ωB97X-D3(BJ) gives the oxidative addition CoH(PF₃)₃(g) + Si₂H₆(g) → CoH(SiH₃)₂(PF₃)₃(g) a Hirshfeld atomic charge on cobalt in reactant 1 of -0.18 e, a reacting Si–Si bond distance in reactant 2 of 2.33 angstrom, a Si-Si Mayer bond order (reacting bond, second reactant) of 0.95 and a Hirshfeld charge of the reacting Si atom in the second reactant of 0.2 e.